Task: estimate the PBE0-D3(BJ)//ωB97X-D3(BJ) result for the reactant complex of the gas-phase protolysis Ta(CH3)(OH)2Cl2 + H2O → Ta(OH)3Cl2 + CH4 (singlet) (remark: not checked against measurements).
Answer: enthalpy at 298 K relative to the separated reactants -46.7 kJ/mol

Q: What does harmonic transition-state theory on r2SCAN+rVV10//rev-vdW-DF2 give for the reaction Rh(C2H4)2(Cp)* → Rh(C2H4)(Cp)* + C2H4* on Rh(100) (remark: the same calculation in rev-vdW-DF2 missed its lab check on barriers; an adsorbate's ring lies on the surface, and has nearly left its metal; an earlier saddle may be higher)?
A: The log10 of the forward rate constant in s⁻¹ (200 °C) is 13.0, the log10 of the forward rate constant in s⁻¹ (300 °C) is 13.0 and the log10 of the forward rate constant in s⁻¹ (400 °C) is 12.9.

Task: estimate the RPBE//rev-vdW-DF2 result for CH3C(CH3)NH(a) → CH3C(CH3)N(a) + H(a) on the Al-terminated (100) face of NiAl (remark: not checked against measurements).
Answer: reaction energy (each species adsorbed separately) -0.37 eV

Task: estimate the harmonic transition-state theory on r2SCAN+rVV10//rev-vdW-DF2 result for the reaction (CH3)2NNH2* → CH3N(CH2)NH2* + H* on Ru(0001) precovered with 1.3 cod per nm² (1.59 nm² cell, cod: 1,5-cyclooctadiene) (remark: the same calculation in rev-vdW-DF2 missed its lab check on clean surfaces' barriers; may be too fast, as any rise to the separated fragments isn't counted).
Answer: log10 of the forward rate constant in s⁻¹ (200 °C) 7.4, log10 of the forward rate constant in s⁻¹ (300 °C) 8.3 and log10 of the forward rate constant in s⁻¹ (400 °C) 9.0